At the r2SCAN meta-GGA level, Cl substituting for Se (next to 2 Cd and 2 Hg) in Cd2HgSe2Te (Cm) (1 in 12) shows an energy of substitution of -0.02 eV.

At the r2SCAN meta-GGA level, substitutional rubidium on the barium site in monoclinic ZrHfSrBaO6 (#4) (1 of 4 replaced) (remark: doubtful: it includes the strain energy of another functional's geometry) shows an energy of substitution of 4.84 eV.

At the MACE-MPA-0 (machine-learned potential) level, N substituting for C (site 4 of 4) in GeSi3C3Sn (C2) (1 in 12) shows an energy of substitution of -0.64 eV.

At the rVV10 level, I substituting for S in orthorhombic SiS2 (Ibam) (1 in 24) shows an energy of substitution of 1.90 eV.

At the MACE-MPA-0 (machine-learned potential) level, substitutional rhenium on the silicon site in tetragonal diplatinum silicide (1 of 8 replaced) (remark: doubtful: it relaxed to a cell whose proportions differ from the given one's by over 8%) shows an energy of substitution of 3.74 eV.

At the r2SCAN meta-GGA level, substitutional sulfur on the chlorine site in tetragonal Fr2ScAgCl6 (francium scandium silver chloride) (#139) (1 of 18 replaced) shows an energy of substitution of 3.01 eV.

At the r2SCAN meta-GGA level, substitutional germanium on the indium site in monoclinic InAl2As3 (indium aluminum arsenide) (#9) (1 of 8 replaced) (remark: doubtful) shows an energy of substitution of 1.58 eV.

At the r2SCAN+rVV10 level, Y substituting for Sc (site 2 of 4) in Sc6CoAg2 (Amm2) (1 in 18) (remark: doubtful: the cells may differ in a second way, such as a distortion that only some of them made, so their differences needn't come from the stated change) shows an energy of substitution of 0.14 eV.

At the r2SCAN meta-GGA level, substitutional zinc on the magnesium site in tetragonal Mg-Nb-Ga compound MgNbGa2 (#123) (1 of 8 replaced) shows an energy of substitution of -0.05 eV.

At the r2SCAN meta-GGA level, substitutional potassium on the barium site in monoclinic BaSb2P (#12) (1 of 8 replaced) shows an energy of substitution of 1.86 eV.

At the DFT-LDA level, substitutional cadmium on the boron site in monoclinic CsBC4N4 (#15) (1 of 4 replaced) (remark: doubtful: it includes the strain energy of another functional's geometry) shows an energy of substitution of 5.84 eV.

At the HSE06 hybrid DFT level, substitutional germanium on the silicon site in tetragonal GdMnSi (gadolinium manganese silicide) (#129) (1 of 8 replaced) (remark: doubtful: it includes the strain energy of another functional's geometry) shows an energy of substitution of -0.20 eV.

At the HSE06 hybrid DFT level, substitutional molybdenum on the niobium site (site 5 of 5) in monoclinic Nb2AsP (#5) (1 of 16 replaced) (remark: doubtful: it includes the strain energy of another functional's geometry) shows an energy of substitution of 1.20 eV.

At the r2SCAN meta-GGA level, substitutional bismuth on the germanium site (site 1 of 5) in monoclinic Sn3Si3CGe5 (#8) (1 of 15 replaced) shows an energy of substitution of 1.50 eV.

At the BEEF-vdW level, substitutional zirconium on the tantalum site in tetragonal Ta-Mo compound TaMo3 (#129) (1 of 8 replaced) (remark: doubtful: it includes the strain energy of another functional's geometry) shows an energy of substitution of 0.36 eV.

At the MACE-MPA-0 (machine-learned potential) level, substitutional gold on the cobalt site in cubic Np-Co compound NpCo2 (#227) (1 of 16 replaced) shows an energy of substitution of 0.37 eV.

According to r2SCAN meta-GGA, substitutional tungsten on the manganese site in cubic Mn-Al compound MnAl12 (#204) (1 of 4 replaced) has an energy of substitution of -0.09 eV.

According to r2SCAN meta-GGA, substitutional bromine on the oxygen site in rhombohedral LAO (1 of 24 replaced) (remark: doubtful: it includes the strain energy of another functional's geometry) has an energy of substitution of 9.29 eV.

According to DFT (PBEsol), Bi substituting for Te (site 2 of 3) in Cd4HgSe2Te3 (Cm) (1 in 9) has an energy of substitution of 1.27 eV.

According to DFT (PBEsol), Cu substituting for Au (site 2 of 2) in Au (C2/m) (1 in 27) has an energy of substitution of 0.00 eV.

At the r2SCAN meta-GGA level, substitutional sodium on the gallium site (site 2 of 2) in monoclinic gallium sesquisulfide (#9) (1 of 12 replaced) shows an energy of substitution of 0.92 eV.

At the DFT (PBEsol) level, substitutional sulfur on the tellurium site in tetragonal Zr3Te (zirconium telluride) (#123) (1 of 8 replaced) shows an energy of substitution of -0.18 eV.

According to r2SCAN meta-GGA, substitutional carbon on the nitrogen site (site 1 of 2) in monoclinic Ti8N3O (#12) (1 of 9 replaced) has an energy of substitution of 2.06 eV.

At the optB88-vdW level, substitutional copper on the nickel site in tetragonal MnNiN2 (manganese nickel nitride) (#122) (1 of 8 replaced) (remark: doubtful: it includes the strain energy of another functional's geometry) shows an energy of substitution of 0.66 eV.